Crystal & Symmetry & Case & Functional & Remark & Result \\
\hline
the reaction Mo((CH3)3CN)2(N(CH3)2)2* → Mo(CH3C(CH2)(CH3)N)((CH3)3CN)(N(CH3)2)2* + H* on Mo(110) precovered with 4.6 NH per nm² & - & 1.75 nm² cell & harmonic transition-state theory on RPBE//rev-vdW-DF2 & may be too fast, as any rise to the separated fragments isn't counted & log10 of the unblocked reaction probability per gas-surface encounter at 300 °C (no blocking by the layer) -27.3 \\
silanol-terminated SiO$_2$(101) in the α-cristobalite structure, α$_{OH}$ = 4.9 OH/nm² (single silanols only) & - & reaction O-Mo(NtBu)2(NMe2)* + NH3 → O-Mo(NtBu)2(NH2)* + HNMe2 (co-reactant's ligand exchange; following O-H* + Mo(NtBu)2(NMe2)2 → O-Mo(NtBu)2(NMe2)* + HNMe2; the grafted Mo is bonded to one O of the surface), 1.63 nm² cell & r2SCAN+rVV10 & - & q$_{Bader}$ of the reacting Mo atom at the TS 2.35 e; q$_{Bader}$ of the reacting H atom at the TS 0.51 e \\
HF-aided breaking of the Si-Cl bond of SiCl$_3$-Cl by H2O under aqueous conditions & - & 3 further explicit waters, etchant at 1 mol/L, an alternative to the lowest path found, associative path & DLPNO-CCSD(T)/CBS//B3LYP-D4 plus ωB97M-V/SMD solvation & this method missed its lab check & largest free energy barrier at 25 °C measured from the reactants or any preceding minimum 63.9 kJ mol⁻¹ \\
SiO$_2$ on (110) silicon & - & Si dangling bond (backed by three Si, a centre of the Pb family) near the interface, 0.7 Å into the Si from interface 2, total charge 0, reaction: Si• + HF → Si-F + H & DFT (r2SCAN) & one path at one site in one model; the released atom ends up bonded, not free; an end point may not be fully relaxed; more than one step, with one saddle converged; the path dips below its start; not checked against measurements & forward activation energy 0.68 eV \\
gas-phase reaction HfCl3(hmds) → HfCl3 + hmds & - & hmds: bis(trimethylsilyl)amido & a collision-limit estimate on ωB97M(2)//PBE0-D3(BJ) & not checked against measurements & log10 of the upper-bound first-order rate constant (s⁻¹) in the high-pressure limit at 200 °C -33.2; log10 of the upper-bound first-order rate constant (s⁻¹) in the high-pressure limit at 300 °C -23.8; log10 of the upper-bound first-order rate constant (s⁻¹) in the high-pressure limit at 400 °C -17.2 \\
pristine Co(0001) & - & ordered monolayer of the thiol C8H18S (R-SH → RS* + ½ H2, R = octyl), 3.81 molecules per nm², 1 per cell & optB88-vdW on rev-vdW-DF2 geometries & not checked against measurements & energy of reaction per attached molecule starting from the unfunctionalised substrate and the gas (negative if downhill) -2.49 eV \\
gaseous BaF & - & name: barium monofluoride & ωB97M-V//ωB97X-D3(BJ) & - & Ba 6s contribution to the orbital from which the electron is removed in vertical ionisation 88 %; portion of the vertically ionised orbital falling outside the shells occupied in the free atoms 11 %; RMS radius of the orbital vacated by vertical ionization 2.7 Å \\
Y3GaC & Pm-3m & r2SCAN structure & LAK + Boltzmann transport with a constant mean free path & not checked against measurements; its Fermi surface is small, so slight doping could change this greatly & transverse orbital magnetoresistance Δρ/ρ at Bλ = 100 T nm (averaged over three axes) 7.4 %; transverse orbital magnetoresistance Δρ/ρ at Bλ = 1000 T nm (averaged over three axes) 230 %; longitudinal orbital MR (three-axis average, field × mean free path = 100 T nm) 1.6 %; longitudinal orbital MR (three-axis average, field × mean free path = 1000 T nm) 12 % \\
Cu & Fm-3m & densely packed, square-faceted A step on the (111) facet, unreconstructed, one layer high, from the vicinal (335) surface with terraces 8.0 Å wide & RPBE on rescaled PBEsol geometries & the same calculation in r2SCAN+rVV10 missed its lab check & step formation energy E$_{step}$ per unit cell along the step 237 meV; step formation energy β per unit length 91.2 meV/Å \\
Si-Si bond cleavage in Si(OH)$_3$-SiH$_3$ (a cluster model of silicon) by F⁻ in aqueous solution & - & 4 further explicit waters, etchant at 1 mol/L, associative path & r2SCAN-D4/SMD//B3LYP-D4 & this method missed its lab check & largest free energy barrier at 25 °C measured from the reactants or any preceding minimum 40.8 kJ mol⁻¹; log10 of the per-bond transition state theory rate in s⁻¹ at 25 °C in 1 M etchant 5.6 \\
unpassivated silicon (100) in the p(2×2) tilted-dimer structure & - & surface Si atom (bonded to 3 Si, and to Si of the adsorbate; 0.3 Å below the adsorbate-free surface's top heavy atom) beside reacted SiMe2Cl2 (split into C2H6ClSi (on Si) and Cl (on Si)), coverage 0.85 per nm² & r2SCAN+rVV10 & other products may be lower & shortest Si–Si bond 2.36 Å; largest bond length d(Si–Si) 2.41 Å; bond distance r(Si–Si) to the adsorbate 2.34 Å \\
HfO2 on GaAs(110) & - & model's only Hf atom bonded to five O and two As in the amorphous HfO2 in a stack & PBEsol on HSE06 geometries & atoms' shifts narrowly missed their lab check; one small model of the interface; the frozen core made Hf's shifts 21% too large in test molecules & Hf 4f ΔBE (initial state) vs. the a-HfO$_2$ interior average 0.17 eV \\